DFT results

Task: estimate the transition-state theory on optB88-vdW//r2SCAN+rVV10 result for the reaction RuO3(OH)* + H2 → RuHO2(OH)2* on Cu2O(100) with 5.6 bridging OH per nm² (a model of copper's native oxide), carrying the product of O-H* + RuO4 → O-RuO3(OH)* (lateral cell area 1.43 nm², under 10 Pa of gas) (remark: not checked against measurements; a spin crossing wasn't calculated; its electronic state is in doubt; the precursor's own reaction is doubtful; the product can fall back, so it assumes a further step that takes 1 s; with estimated vibrations).
Answer: log10 of the net turnover frequency in s⁻¹ at 150 °C, neglecting competing reactions -12.1, log10 of the net turnover frequency in s⁻¹ at 250 °C, neglecting competing reactions -9.8, log10 of the net turnover frequency in s⁻¹ at 350 °C, neglecting competing reactions -9.5 and log10 of the net turnover frequency in s⁻¹ at 450 °C, neglecting competing reactions -9.5

Q: What does transition-state theory on HSE06-D3(BJ)//r2SCAN+rVV10 give for the reaction O-H* + Ru(dmbd)(CO)3 → O-Ru(CO)3(dmbd·H)* (Ru(dmbd)(CO)3 = tricarbonyl(2,3-dimethylbutadiene)ruthenium) at a full inhibitor layer of (dimethylamino)trimethylsilane (bound by SiMe3(NMe2) + H* → SiC3H9* + C2H7N; 0.7 per nm²) on methylated a-SiO$_2$ (SiOCH model) with 2.8 Si-CH$_3$ and 1.4 OH per nm² (lateral cell area 1.45 nm², under 10 Pa of gas) (remark: not checked against measurements; an unconfirmed saddle; one patch of a glass that a learned potential made; the product can fall back, so it assumes a further step that takes 1 s; the slab may have a lower form; with estimated vibrations)?
A: The log10 of the net turnover frequency in s⁻¹ at 150 °C, neglecting competing reactions is -19.4, the log10 of the net turnover frequency in s⁻¹ at 250 °C, neglecting competing reactions is -18.6 and the log10 of the net turnover frequency in s⁻¹ at 350 °C, neglecting competing reactions is -18.0.

Task: estimate the transition-state theory on r2SCAN+rVV10 result for the reaction MoO2Cl2 → MoO2Cl* + Cl* on bare amorphous HfO2 (1.19 nm² cell, gas at 10 Pa) (remark: this method missed its lab check on sticking probabilities; no saddle was found; one patch of a glass that a learned potential made; the path is probably at a poor site; the product can fall back, so it assumes a further step that takes 1 s).
Answer: log10 of the net turnover frequency in s⁻¹ at 150 °C, neglecting competing reactions -1.9, log10 of the net turnover frequency in s⁻¹ at 250 °C, neglecting competing reactions -1.4, log10 of the net turnover frequency in s⁻¹ at 350 °C, neglecting competing reactions -1.1 and log10 of the net turnover frequency in s⁻¹ at 450 °C, neglecting competing reactions -0.8

Task: estimate the transition-state theory on rev-vdW-DF2//r2SCAN+rVV10 result for the reaction F* + MoOCl4 → Cl* + MoOFCl3 on Al$_2$O$_3$ (amorphous, 7.2 surface F per nm²) (lateral cell area 1.11 nm², under 10 Pa of gas) (remark: this method missed its lab check on sticking probabilities; a lower path may exist; includes a rearrangement of the surface; one patch of a glass that a learned potential made; the slab has a lower form).
Answer: log10 of the net turnover frequency in s⁻¹ at 150 °C, neglecting competing reactions -2.5, log10 of the net turnover frequency in s⁻¹ at 250 °C, neglecting competing reactions -2.4, log10 of the net turnover frequency in s⁻¹ at 350 °C, neglecting competing reactions -2.2 and log10 of the net turnover frequency in s⁻¹ at 450 °C, neglecting competing reactions -2.1

Task: estimate the transition-state theory on optB88-vdW//r2SCAN+rVV10 result for the reaction MoO2Br2 → MoO2Br* + Br* at a full inhibitor layer of bis(dimethylamino)dimethylsilane (bound by SiMe2(NMe2)2 → SiC4H12N* + C2H6N*; 1.1 per nm²) on pristine (100) surface of TiN (lateral cell area 1.78 nm², under 10 Pa of gas) (remark: not checked against measurements; from a constrained structure, not a true saddle; the product can fall back, so it assumes a further step that takes 1 s; with estimated vibrations).
Answer: log10 of the net turnover frequency in s⁻¹ at 250 °C, neglecting competing reactions 2.2, log10 of the net turnover frequency in s⁻¹ at 400 °C, neglecting competing reactions 2.0 and log10 of the net turnover frequency in s⁻¹ at 550 °C, neglecting competing reactions 1.8

Q: What does transition-state theory on rev-vdW-DF2//r2SCAN+rVV10 give for the reaction O-H* + MoO2Cl2 → O-MoOCl2(OH)* at a full inhibitor layer of acetic acid (bound by AcOH + OH* → C2H3O2* + H2O; 3.9 per nm²), less one molecule per cell, on amorphous Ta$_2$O$_5$ surface bearing 4.7 OH groups per nm² (lateral cell area 1.27 nm², under 10 Pa of gas) (remark: not checked against measurements; from a constrained structure, not a true saddle; one patch of a glass that a learned potential made; other bonds change too; the product can fall back, so it assumes a further step that takes 1 s; the slab has a lower form; with estimated vibrations)?
A: The log10 of the net turnover frequency in s⁻¹ at 250 °C, neglecting competing reactions is -6.1, the log10 of the net turnover frequency in s⁻¹ at 400 °C, neglecting competing reactions is -7.8 and the log10 of the net turnover frequency in s⁻¹ at 550 °C, neglecting competing reactions is -8.9.

Task: estimate the transition-state theory on optB88-vdW//r2SCAN+rVV10 result for the reaction SiH2I2 → SiHI* + H* + I* (in which further bonds part too) on W (110), bare (lateral cell area 1.13 nm², under 10 Pa of gas) (remark: r2SCAN+rVV10 missed its lab check on sticking probabilities; a lower, reacted state exists; an upper limit; no saddle was found; other bonds change too).
Answer: log10 of the net turnover frequency in s⁻¹ at 150 °C, neglecting competing reactions 4.2, log10 of the net turnover frequency in s⁻¹ at 250 °C, neglecting competing reactions 4.1, log10 of the net turnover frequency in s⁻¹ at 350 °C, neglecting competing reactions 4.1 and log10 of the net turnover frequency in s⁻¹ at 450 °C, neglecting competing reactions 4.1

Task: estimate the transition-state theory on HSE06-D3(BJ)//r2SCAN+rVV10 result for the reaction NH2* + pyrrole → NC4H4* + NH3 on amorphous Si3N4 with 4.3 NH2 and 4.3 NH per nm² (1.16 nm² cell, gas at 10 Pa) (remark: r2SCAN+rVV10 missed its lab check on sticking probabilities; its edge-sharing tetrahedra may be unusually reactive; one patch of a glass that a learned potential made; the slab has a lower form; with estimated vibrations).
Answer: log10 of the net turnover frequency in s⁻¹ at 150 °C, neglecting competing reactions -11.1, log10 of the net turnover frequency in s⁻¹ at 250 °C, neglecting competing reactions -9.0, log10 of the net turnover frequency in s⁻¹ at 350 °C, neglecting competing reactions -7.6 and log10 of the net turnover frequency in s⁻¹ at 450 °C, neglecting competing reactions -6.6